Computed values

Task: estimate the HSE06-D3(BJ)//r2SCAN+rVV10 result for the reaction Si-O-H* + HfCl4 → Si-O-HfCl3* + HCl (next cycle's ligand exchange; following O-H* + SiCl4 → O-SiCl3* + HCl and then O-SiCl3* + H2O → O-SiCl2(OH)* + HCl and then O-SiCl2(OH)* + H2O → O-SiCl(OH)2* + HCl and then O-SiCl(OH)2* + H2O → O-Si(OH)3* + HCl; the grafted Si is bonded to one O of the surface) on α-cristobalite SiO2(101) with 4.9 Q3 silanols (single Si-OH) per nm² (cell cross-section 1.63 nm² parallel to the surface) (remark: not checked against measurements).
Answer: adsorption energy prior to reaction, negative for binding -1.53 eV, ΔE_rxn from the separated reactants to the separated products -0.64 eV, E(adsorbed products) − E(separated reactants), before desorption -0.94 eV and energy required to desorb the gaseous product 0.30 eV

Task: estimate the rev-vdW-DF2//r2SCAN+rVV10 result for the etch step (*Si)GeH3 + HF(g) → *SiH + GeH3F(g) (HF breaking the last Ge-Si back bond) on (111) surface of silicon with one H atop every top-layer Si atom (simulation cell with a 1.15 nm² cross-section parallel to the surface) (remark: not checked against measurements).
Answer: pre-reaction adsorption energy, negative for a bound state -0.15 eV, ΔE_rxn (separated reactants → separated products) 0.00 eV, energy of the adsorbed products relative to the separated reactants, before desorption -0.12 eV and E_des(product) 0.12 eV

Q: What does HSE06-D3(BJ)//r2SCAN+rVV10 give for the reaction GeH4(g) → GeH3* + H* (dissociative adsorption) at two bonded surface atoms (bare Ge and bare Ge) on otherwise H-passivated Si(110) surface (cell cross-section 1.25 nm² parallel to the surface) (remark: not checked against measurements)?
A: The adsorption energy prior to reaction, negative for binding is -0.45 eV and the overall reaction energy, from the separated reactants to the product is -1.99 eV.